| Crystal | Symmetry | System | Functional | Remark | Result |
|---|---|---|---|---|---|
| WVS4 (tungsten vanadium sulfide) | #187 | - | GGA-PBEsol | - | density of states within about 0.2 eV of the Fermi level 0.424 states/eV per atom; spin polarisation near the Fermi level -22.71 %; largest spin moment on one atom 0.399 μB |
| Y2Re4SiGeC2 | Amm2 | - | GGA-PBEsol | - | density of states within about 0.2 eV of the Fermi level 0.498 states/eV per atom |
| Cr3Se4 | - | sheet, +2% uniaxial strain along a shortest lattice vector | GGA-PBEsol | - | density of states within about 0.2 eV of the Fermi level 0.452 states/eV per atom; spin polarisation near the Fermi level 95.94 %; largest spin moment on one atom 3.284 μB; energy relative to the unstrained cell 1.992 meV/atom; uniaxial stress, positive in tension 2.067 N/m |
| β-tin Si | I41/amd | - | SCC-DFTB (tight binding) | - | density of states within about 0.2 eV of the Fermi level 0.403 states/eV per atom; mean Fermi velocity 10.90 10⁵ m/s; energy relative to the Pm-3m structure 59.01 meV/atom |
| Ti4H5 (titanium hydride) | #111 | - | SCAN | - | density of states within about 0.2 eV of the Fermi level 0.530 states/eV per atom |
| NbOsO4 (niobium osmium oxide) | #65 | - | r²SCAN | - | density of states within about 0.2 eV of the Fermi level 0.502 states/eV per atom |
| Si4Sn3Ge | #215 | - | WC | - | density of states within about 0.2 eV of the Fermi level 0.022 states/eV per atom |
| intermetallic Nb2Mo | #69 | - | r²SCAN | - | density of states within about 0.2 eV of the Fermi level 0.818 states/eV per atom; mean Fermi velocity 6.389 10⁵ m/s |
| NiIn2O4 (nickel indium oxide) | #139 | on the lattice of NiY2O4 | r2SCAN+rVV10 | - | density of states within about 0.2 eV of the Fermi level 0.109 states/eV per atom; spin polarisation near the Fermi level 16.31 %; largest spin moment on one atom 1.458 μB |
| WMoTe2S2 | - | sheet, +4.8% biaxial strain in its plane | GGA-PBE | - | density of states within about 0.2 eV of the Fermi level 0.321 states/eV per atom; energy relative to the unstrained cell 54.23 meV/atom; mean in-plane stress, positive in tension 4.829 N/m |
| NbWSe2Te2 | P3m1 | - | LDA | - | density of states within about 0.2 eV of the Fermi level 0.562 states/eV per atom |
| D022-TiGa3 | I4/mmm | - | GGA-PBEsol | - | density of states within about 0.2 eV of the Fermi level 0.359 states/eV per atom; mean Fermi velocity 5.542 10⁵ m/s |
| intermetallic W2IrAg | #25 | at 3 GPa | LAK | - | density of states within about 0.2 eV of the Fermi level 0.604 states/eV per atom; mean Fermi velocity 4.142 10⁵ m/s |
| NbGe2Sb | #160 | on the lattice of VGe2Sb | LDA | - | density of states within about 0.2 eV of the Fermi level 0.505 states/eV per atom; mean Fermi velocity 3.779 10⁵ m/s |
| RhSi (rhodium silicide) | #14 | -3.6% uniaxial strain along [001], other dimensions held | GGA-PBEsol | doubtful: the average over energy may be far from the value at the Fermi level itself, and can even change the other way | density of states within about 0.2 eV of the Fermi level 0.074 states/eV per atom |
| Ba2NbTiO6 (barium niobium titanium oxide) | #123 | - | LDA | - | density of states within about 0.2 eV of the Fermi level 0.206 states/eV per atom |